Task: estimate the DFT (r2SCAN) result for TaRuIrGa (I-4m2).
Answer: DOS at the Fermi level 0.25 per eV per atom

Q: What does r²SCAN+U+rVV10 give for CuNiF2 (R-3m)?
A: The DOS at the Fermi level is 0.086 per eV per atom.

Task: estimate the DFT (r2SCAN) result for CrFeCoSi (F-43m).
Answer: DOS at the Fermi level 0.47 per eV per atom

Task: estimate the DFT (r2SCAN) result for MoCr5Si2 (P-4m2).
Answer: DOS at the Fermi level 0.58 per eV per atom

Q: What does DFT (r2SCAN) give for Sr2AmOsO6 (P21/c)?
A: The DOS at the Fermi level is 0.029 per eV per atom.

Task: estimate the DFT (r2SCAN) result for Ca2NiP (Amm2).
Answer: DOS at the Fermi level 0.62 per eV per atom

Task: estimate the DFT (r2SCAN) result for Pt3Cd2Ga (R-3m).
Answer: DOS at the Fermi level 0.23 per eV per atom

Task: estimate the DFT (r2SCAN) result for VNiPt (Imm2).
Answer: DOS at the Fermi level 0.77 per eV per atom

Q: What does DFT (r2SCAN) give for Y3AuSn3 (C2/m)?
A: The DOS at the Fermi level is 0.44 per eV per atom.

Q: What does DFT (r2SCAN) give for NbBe3 (R-3m)?
A: The DOS at the Fermi level is 0.29 per eV per atom.

Task: estimate the DFT (r2SCAN) result for Y2PtIn8 (P4/mmm).
Answer: DOS at the Fermi level 0.37 per eV per atom

Q: What does r²SCAN+rVV10 give for YSnSe (I4/mmm)?
A: The DOS at the Fermi level is 0.38 per eV per atom.

Q: What does DFT (r2SCAN) give for MnRh5In4 (P4/mmm)?
A: The DOS at the Fermi level is 0.25 per eV per atom.

Task: estimate the DFT (r2SCAN) result for Mg5Zn2In (I4/mcm).
Answer: DOS at the Fermi level 0.38 per eV per atom

Task: estimate the DFT (r2SCAN) result for SrZnAl (C2/m).
Answer: DOS at the Fermi level 0.54 per eV per atom

Task: estimate the DFT (r2SCAN) result for Sr5Pd2Ag2 (Cmce).
Answer: DOS at the Fermi level 0.54 per eV per atom

Task: estimate the r²SCAN+rVV10 result for ordered PtTe1.5Se0.5 (C2/m).
Answer: DOS at the Fermi level 0.36 per eV per atom

Q: What does r²SCAN+rVV10 give for PdIrBr6 (C2/m)?
A: The DOS at the Fermi level is 0.58 per eV per atom.

Task: estimate the DFT (r2SCAN) result for Cu2FeSn3S8 (R-3m).
Answer: DOS at the Fermi level 0.039 per eV per atom

Task: estimate the DFT (r2SCAN) result for Ni10SnP3 (P-3m1).
Answer: DOS at the Fermi level 0.32 per eV per atom

Q: What does DFT (r2SCAN) give for SrNiCuSi (P-6m2)?
A: The DOS at the Fermi level is 0.45 per eV per atom.

Q: What does DFT (r2SCAN) give for Nb3Au2 (I4/mmm)?
A: The DOS at the Fermi level is 0.58 per eV per atom.

Q: What does DFT (r2SCAN) give for ordered In1.5Ga0.5Sn (Cmmm)?
A: The DOS at the Fermi level is 0.44 per eV per atom.

Task: estimate the DFT (r2SCAN) result for PdAs (Pnma).
Answer: DOS at the Fermi level 0.45 per eV per atom

Task: estimate the DFT (r2SCAN) result for Ca2Mg3Ir2Ga (Cm).
Answer: DOS at the Fermi level 0.50 per eV per atom

Q: What does DFT (r2SCAN) give for Ta4W3Rh (Pmmm)?
A: The DOS at the Fermi level is 0.55 per eV per atom.

Task: estimate the DFT (r2SCAN) result for La3Ga2Si2 (C2/m).
Answer: DOS at the Fermi level 0.42 per eV per atom

Task: estimate the r²SCAN+U result for La2BiNiO6 (P21/c).
Answer: DOS at the Fermi level 0.074 per eV per atom

Q: What does DFT (r2SCAN) give for AuTi4S8 (F-43m)?
A: The DOS at the Fermi level is 0.50 per eV per atom.

Q: What does DFT (r2SCAN) give for Y2Rh5GeB2 (P4/mbm)?
A: The DOS at the Fermi level is 0.19 per eV per atom.

Q: What does DFT (r2SCAN) give for Ag2In4Sn (Cm)?
A: The DOS at the Fermi level is 0.41 per eV per atom.

Q: What does DFT (r2SCAN) give for Mn2Ru (Fd-3m)?
A: The DOS at the Fermi level is 1.08 per eV per atom.